At the r2SCAN level, the (101̄0) facet of Ti-Co-Al compound TiCoAl (P6₃/mmc) (film thickness 10.8 Å) shows a work function φ of 3.4 eV.
According to HSE06, the Fe-Pd-Cu compound FePd₂Cu (P4/mmm) has a calculated Eg of 0.0 eV.
At the r2SCAN level, Se incorporated on the B sublattice in ditungsten boride (W₂B) (I4/mcm) (1 of 8 replaced) shows an a of 5.637 Å, a lattice parameter c of 4.786 Å, an average distance from the impurity site to the 10 nearest atoms of 2.535 Å and a relative change in mean atomic volume of 3.318 %.
According to HSE06, Ga incorporated on the Cu sublattice (site 1 of 2) in kesterite copper zinc germanium sulfide (I4̄) (1 of 8 replaced) (remark: doubtful: it includes the strain energy of another functional's geometry) has a ΔE_sub of 2.6 eV.
At the PBEsol level, the (100) facet of magnesium mercury selenide MgHg₄Se₅ (I4̄m2) (film thickness 8.7 Å) shows a conduction band minimum below the vacuum level of 4.7 eV.
At the BEEF-vdW level, As incorporated on the Te sublattice (site 1 of 4) in Hf₃S₂Te₄ (P3m1) (1 of 16 replaced) shows a DOS near EF (about ±0.4 eV) of 0.206 states/eV per atom.
At the r2SCAN+rVV10 level, Sc incorporated on the Mo sublattice (site 2 of 3) in molybdenum ditelluride (MoTe₂) (P6̄m2) (1 of 12 replaced) (remark: doubtful: the moment doesn't fit the electron count, so bands are partly filled on this k-mesh) shows a net μ_spin per cell of 1.876 μ_B and a largest on-site spin moment of 0.681 μ_B.
According to PBEsol, the (010) facet of thallium copper zirconium sulfide Tl₂Cu₂ZrS₄ (C2/m) (film thickness 3.7 Å) has a surface energy γ of 0.4 J/m².
At the BLYP level, W substituting for Ga in rhombohedral LaGaO3 (R-3c) (1 in 8) shows a net μ_spin per cell of 3 μ_B and a largest on-site spin moment of 1.837 μ_B.
At the rVV10 level, an atomically thin sheet of Ti₂SiAsTe₂ (P4̄m2) (2 monolayers) (remark: doubtful) shows a cleavage energy of 0.5 J/m².
According to HISS, a neutral Se vacancy (site 1 of 3) in a sheet of WMoSSe₃ (simulation box of 36 atoms) (remark: doubtful) has a conduction band minimum below the vacuum level of 4.4 eV.
According to HSE06, the (101) surface of Cr3B2 (P4/mbm) (8.9 Å film) has a work function φ of 4.3 eV.
According to r2SCAN, Nb incorporated on the Ni sublattice in CsCl-type nickel monoaluminide (1 of 16 replaced) (remark: doubtful) has a ΔE_sub of 2.5 eV.
At the HSE06 level, the (010) facet of barium scandium gold telluride BaScAuTe₃ (P2₁/m) (film thickness 13.0 Å) shows a calculated Eg of 1.7 eV.
At the PBEsol level, the tantalum ruthenium silicide Ta₂RuSi₂ (C2/m) shows a DOS near EF (about ±0.2 eV) of 0.428 states/eV per atom, an isotropic shear modulus μ (Hill approximation) of 108.7 GPa, an E_VRH of 282.6 GPa, a Hill-averaged Poisson ratio of 0.300, a longitudinal sound velocity vl (polycrystalline) of 5.717 km s⁻¹ and a S-wave velocity of the polycrystalline material of 3.058 km s⁻¹.
At the HSE06 level, the (11-20) surface of NaAcPo2 (R-3m) (4.8 Å film) shows an average distance from each atom to its closest neighbor of 3.172 Å, a slab thickness d between the centres of the outermost atoms of 2.850 Å and a shortest interatomic contact of 3.154 Å.
According to r2SCAN+SOC, the Ta-Mo compound Ta₂Mo₃ (P4/mmm) (remark: doubtful: it includes the strain energy of another functional's geometry) has a formation energy per atom of -0.2 eV/atom.
According to r2SCAN, Hf incorporated on the Zr sublattice in Zr-Ga-Al compound ZrGaAl₂ (P4/mmm) (1 of 8 replaced) has a DOS near EF (about ±0.4 eV) of 0.416 states/eV per atom.
At the r2SCAN+rVV10 level, Bi incorporated on the W sublattice in tungsten molybdenum rhenium sulfide W₂MoReS₈ (Imm2) (1 of 4 replaced) shows a DOS near EF (about ±0.4 eV) of 0.368 states/eV per atom.
At the r2SCAN+rVV10 level, a neutral Sn vacancy in Zn₂SnSiN₄ (I4̄) (simulation box of 40 atoms) shows a net μ_spin per cell of 4 μ_B and a largest on-site spin moment of 0.602 μ_B.
According to PBEsol, the (010) facet of Sr-Ca-Ga compound SrCaGa₂ (Amm2) (film thickness 8.5 Å) has an average distance from each atom to its closest neighbor of 2.863 Å, a slab thickness d between the centres of the outermost atoms of 6.499 Å and a shortest interatomic contact of 2.570 Å.
At the r2SCAN level, Zn incorporated on the In sublattice (site 1 of 6) in In₆AlP₆As (R3m) (1 of 18 replaced) (remark: doubtful) shows a ΔE_sub of 0.7 eV.
At the DD-r2SCANH level, the strontium calcium selenide SrCa₅Se₆ (C2/m) shows a calculated width of the largest electronic gap close to EF of 3.685 eV and a calculated electronic gap between occupied and empty levels of 3.685 eV.
At the r2SCAN level, a neutral B vacancy in dolomite-type CaB₂SnO₆ (simulation box of 40 atoms) shows a net μ_spin per cell of 3 μ_B and a largest on-site spin moment of 0.831 μ_B.